Computed values

hydroxylated monoclinic HfO2(-111), with 2.3 terminal OH, 2.3 bridging OH and 2.3 H2O per nm², recoil ejection of H from the surface, T = 0 K, cell area A = 1.31 nm², outward recoil ⊥ surface, outermost H bound to 1 surface O
functional: HSE06 on r2SCAN geometries
remark: not checked against measurements
vertical dissociation energy for removing a neutral hydrogen atom at fixed geometry: 5.14 eV

reconstructed a-Al2O3 surface with OH, where Br has displaced OH at 0.9 per square nanometre, recoil ejection of Br from the surface, T = 0 K, cell area A = 1.11 nm², outward recoil ⊥ surface, Br bound to 1 surface Al, height −0.55 Å relative to the topmost atom
functional: RPBE on r2SCAN geometries
remark: not checked against measurements; a learned potential made the glass
vertical dissociation energy for removing a neutral bromine atom at fixed geometry: 4.53 eV